Computed values

* the reaction Ir(Me-amd)* + O* → Ir* + CH3NC(CH3)(O)NCH3* on Ir(111), Me-amd: N,N'-dimethylacetamidinate: rev-vdW-DF2 (remark: this method missed its lab check; the saddle is only one stage's, and another may be higher; DFT didn't follow the whole path) transition-state energy relative to the separately adsorbed reactants 1.54 eV
* the reaction CHCCHCHCHO* + O* → CHCCHCHCO* + OH* on Mo(110): optB88-vdW//rev-vdW-DF2 (remark: the same calculation in rev-vdW-DF2 missed its lab check) transition-state energy relative to the separately adsorbed reactants 1.47 eV
* the reaction CH3N(CH2)CH3* + O* → CH3N(CH)CH3* + OH* on Ru(0001): r²SCAN+rVV10//rev-vdW-DF2 (remark: the same calculation in rev-vdW-DF2 missed its lab check) transition-state energy relative to the separately adsorbed reactants 1.57 eV
* the reaction CH3NC(CH3)NC* + O* → CH2NC(CH3)NC* + OH* on Rh(111): RPBE//rev-vdW-DF2 transition-state energy relative to the separately adsorbed reactants 1.47 eV
* reaction Co(iPr-amd)2* + O* → Co(iPr-amd)* + CH3CH(CH3)NC(CH3)(O)NCH(CH3)CH3* on Co(0001), iPr-amd: N,N'-diisopropylacetamidinate: r²SCAN+rVV10//rev-vdW-DF2 (remark: the same calculation in rev-vdW-DF2 missed its lab check; its magnetic state may differ from rev-vdW-DF2's; the barrier may be far too high, as the path may not begin at the reactant's lowest pose; only an estimate, as no saddle converged) transition-state energy relative to the separately adsorbed reactants 2.88 eV
* adsorbed WCl₆ + adsorbed H → adsorbed WCl₅ + adsorbed HCl on Si-terminated tetragonal WSi₂(112): rev-vdW-DF2 (remark: this method missed its lab check; only an estimate, as no saddle converged) transition-state energy relative to the separately adsorbed reactants 1.25 eV
* the reaction Si2H6* + Cl* → SiH3SiH2* + HCl* on Mo/Si-terminated tetragonal MoSi2(110): r²SCAN+rVV10//rev-vdW-DF2 (remark: the same calculation in rev-vdW-DF2 missed its lab check; an adsorbate has partly split) transition-state energy relative to the separately adsorbed reactants 1.19 eV
* the reaction 2 NH* → NH2* + N* on N-terminated ε-TaN(10-11): rev-vdW-DF2 (remark: this method missed its lab check; a much lower path may exist) transition-state energy relative to the separately adsorbed reactants 2.03 eV
* surface step Ni(C₂H₅)Cl* + H* → NiCl* + C₂H₆* on the (111) face of nickel: r²SCAN+rVV10//rev-vdW-DF2 (remark: the same calculation in rev-vdW-DF2 missed its lab check; the saddle is only one stage's, and another may be higher; DFT didn't follow the whole path) transition-state energy relative to the separately adsorbed reactants 0.56 eV